Task: estimate the HSE06 on r2SCAN geometries result for an H atom (neighbours Zn at 1.73 Å (which has 4 O), Zn at 1.76 Å (3 O); nearest O at 2.38 and 2.59 Å) at interstitial H (charge 0; as H on metal; nearest metals Zn at 1.7 Å, Zn at 1.8 Å, Ga at 2.6 Å, Ga at 3.3 Å and Zn at 3.3 Å) in amorphous InGaZnO4 of low density (5.53 g/cm³) (remark: a learned potential made the glass; this form is never the stable one in HSE06).
Answer: s-orbital spin population in the atom's PAW sphere 0.173 electrons